Sc₄Ge₃ [I-43d, no. 220], Ge-site Sn (Sn_{Ge}), dopant: Sn, 16.7%; SCAN+rVV10; mean density of states in a window of roughly ±0.4 eV centred on E_F 0.479 states/eV per atom